{"formula": "W2SSe2Te", "sg": "No. 8", "xc": "r2SCAN+D3(BJ)", "V/N [A^3/atom]": 21.2}